crystal, case, functional, remark, length of the I–Ti bond [Å], "height along the surface normal, measured from the adsorbate-free slab's topmost heavy atom [Å]"
am-SiO2 with a surface OH concentration of 4.1 per nm², "I atom (in I2Ti; bonded to Ti; one of 2 alike) of the adsorbed product of the step O-H* + O-TiI3* → (O)2TiI2* + HI (earlier: TiI4 binds at O-H and loses I as HI), θ = 0.69 nm⁻²", r2SCAN+rVV10, "one small patch, and a learned potential made the glass; the surface is metastable, as it has a lower form; the product may have lower forms", 2.56, 2.8